Computed values

r2SCAN run on In-Ga-Zn oxide (amorphous, 2:1:1 metal atomic ratio), O atom (bonded to 3 In and 1 Zn; 2.67 Å from the defect) at interstitial H (charge -1; as H on metal; nearest metals Zn at 1.6 Å, In at 1.8 Å, In at 3.2 Å, In at 3.4 Å and Ga at 3.5 Å) (remark: not checked against measurements; a learned potential made the glass; usually not the lowest form at this charge; includes a lasting rearrangement of the glass; without the cell's charged background, about 0.2 eV higher per unit of positive charge; with the core hole its sign may differ) finished: O 1s BE shift (initial state only) vs. mean O BE of the defect-free film = -0.38 eV, initial-state O 1s core-level shift (CLS) from the same atom's binding energy in the pristine structure = -0.31 eV